{"compound": "Cd₂HgSSe₂", "space_group": "P3m1", "method": "DFT-PBEsol", "density of states within about 0.2 eV of the Fermi level [states/eV per atom]": 0.385}
{"compound": "Al₄Hf₂La", "space_group": "I4/mmm", "method": "WC", "density of states within about 0.2 eV of the Fermi level [states/eV per atom]": 0.929}